First-principles data

PBEsol+DMFT predicts that the Va_{V}^{0} defect in Co4 Hf1 V1 (F-43m) (24-atom supercell) has a largest lasting magnetic moment of any d shell in the paramagnetic regime of 0.572 Bohr magnetons and a largest instantaneous d-electron local moment of 2.034 Bohr magnetons. r2SCAN+SOC gives Hg1 I2 Pb2 S2 (C2/m) (remark: doubtful) an orientationally averaged effective hole mass (harmonic average) of 4.762 mₑ. r2SCAN predicts that a neutral H interstitial in SrW4O12 (Im-3m) (34-atom cell) (remark: doubtful: the cell's symmetry or starting geometry may have kept it from a lower structure) has an average DOS within approximately ±0.4 eV of the Fermi level of 0.208 states/eV per atom. r2SCAN predicts that FePt4Pd (P4/mmm) has an average DOS within approximately ±0.2 eV of the Fermi level of 1.119 states/eV per atom, a spin polarization near E_F of -14.20 % and a largest single-site spin moment (m_max) of 3.271 Bohr magnetons.